{"compound": "atomic O adsorbate on Si-terminated NbSi₂(101̄2) with a preadsorbed O density of 13.7 per nm²", "system": "1.53 nm² surface supercell", "method": "rev-vdW-DF2", "remark": "the surface itself rearranges; the layer rearranges into a higher form than its reference, and a lower one may exist; the layer has a lower arrangement that the search missed; may include a further rebuilding of the surface", "shortest O–Si bond length between adsorbate and surface [Å]": 1.66}